First-principles data

At the PBE level, a C atom occupying a N lattice site (CN) (next to 3 In and 3 Sc) in YScIn₂N₄ (R-3m) (1 in 16) (remark: doubtful: the moment doesn't fit the electron count, so bands are partly filled on this k-mesh) shows a total magnetic moment per cell of 0.747 Bohr magnetons and a max. atomic spin moment ms of 0.158 Bohr magnetons.